Computed values

## MoRh2Cu [Pmmm]
r2SCAN results
V/N: 14 Å^3/atom